First-principles data

r²SCAN gives Ni8Sn (space group I4/mmm) an E_form of -0.01 eV atom⁻¹.
r2SCAN+rVV10 predicts that Na2MoO3(O2) (space group P1) (no spin) has an E_form of -1.83 eV atom⁻¹.
Experiment gives AgO (P21/c) a formation enthalpy of -5.8 kcal/mol for Ag2O2 (298 K). HSE gives AgO (space group P21/c) an E_form of 0.10 eV atom⁻¹.
r²SCAN predicts that CaBi2SiO6 (space group C2/c) has an E_form of -2.25 eV atom⁻¹.
r²SCAN gives TaNbSi2N6 (space group Pmc21) an E_form of -1.14 eV atom⁻¹.
r²SCAN predicts that LaF (lanthanum monofluoride) (space group F-43m) has an E_form of -2.69 eV atom⁻¹.
r²SCAN predicts that BaSiBi2 (space group P-1) has an E_form of -0.54 eV atom⁻¹.
r²SCAN gives Ge3WN4 (space group P-1) an E_form of -0.25 eV atom⁻¹.
r²SCAN predicts that Ca3Zn2O5 (space group P3m1) has an E_form of -2.55 eV atom⁻¹.
r²SCAN predicts that LaRh2 (space group P6/mmm) has an E_form of -0.50 eV atom⁻¹.
In the lab, TeO2 (P41212) shows a formation enthalpy of -77.3 kcal/mol (298 K). r2SCAN+rVV10 predicts that TeO2 (tellurium dioxide) (space group P21/c) has an E_form of -1.08 eV atom⁻¹.
r²SCAN predicts that La8MgCo6 (space group R-3) has an E_form of 0.05 eV atom⁻¹.